Compound & Space group & System & Method & Remark & Heat of formation [eV per atom] & observed \\
\hline
tetragonal AgHg$_{8}$ & No. 139 & - & SCAN & doubtful: it includes the strain energy of another functional's geometry & 0.07 & - \\
triclinic Al$_{2}$GaIn$_{2}$BAs$_{6}$ & No. 1 & P1 order with 55% unlike pairs & PET-OMAD-S+D3(BJ) (machine-learned potential) & - & -0.11 & - \\
tetragonal Ta$_{4}$N$_{5}$ & No. 87 & - & GGA-PBEsol & - & -1.25 & - \\
trigonal TaZrSTe$_{3}$ & No. 156 & - & HSE06+D3(BJ) & - & -0.86 & - \\
monoclinic Al$_{2}$HgCu$_{2}$S$_{5}$ & No. 9 & - & vdW-DF3-opt2 & doubtful: it includes the strain energy of another functional's geometry & -0.74 & - \\
orthorhombic Mg$_{3}$PbSeTe$_{3}$ & No. 25 & - & r²SCAN & - & -0.91 & - \\
trigonal Ge$_{2}$CdBr$_{6}$ & No. 162 & - & HSE & doubtful: it includes the strain energy of another functional's geometry & -0.74 & - \\
cubic UPbBa$_{2}$O$_{6}$ & No. 225 & - & r²SCAN & - & -2.84 & - \\
AuAl & P21/m & - & GGA-PBEsol & - & -0.43 & AuAl (phase not stated): formation enthalpy -18.5 kcal/mol, or -0.401 eV/atom (298 K) \\
rhombohedral potassium hexafluoroiridate(V) (KIrF$_{6}$) & No. 166 & - & GGA-PBEsol & - & -1.91 & - \\
monoclinic Pt$_{2}$SnHfS$_{8}$ & No. 15 & - & r²SCAN & - & -0.76 & - \\
hexagonal GaIr$_{3}$Ge$_{2}$ & No. 191 & - & MS-B86bl & doubtful: it includes the strain energy of another functional's geometry & -0.23 & - \\